r²SCAN predicts that BaB2O2F4 (P21/c) has an E<sub>form</sub> of -3.27 eV atom⁻¹.
r²SCAN predicts that WMo<sub>5</sub>BC<sub>3</sub> (Amm2) has a bulk modulus of 323 GPa.
r²SCAN predicts that SrOs2As2 (I4/mmm) has a G of 34 GPa and a modulus of elasticity in tension of 92 GPa.
r2SCAN+rVV10 predicts that BaRh2Ga (Pmmn) has an E<sub>form</sub> of -0.45 eV atom⁻¹.
HSE06 gives ThSeS (P-62m) a calculated lowest direct bandgap of 0.92 eV and a calculated band gap in the presence of spin-orbit coupling of 0.74 eV.
PBEsol predicts that EuReB<sub>4</sub> (Cmmm) has a f → unoccupied band transition energy within Hubbard-I of 6.1 eV.
r²SCAN gives Na<sub>4</sub>Ba<sub>3</sub>N (P6<sub>3</sub>/m) a theoretical density of 2.53 g/cm³, an E<sub>hull</sub> (compound itself excluded from the hull) of 4 meV atom⁻¹, a cohesive energy of 2.14 eV atom⁻¹ and a density of states at the Fermi level of 0.52 per eV per atom.
r2SCAN+U+rVV10 gives CuNiBr<sub>4</sub> (Pmn2<sub>1</sub>) a volume per atom of 23.9 Å3/atom.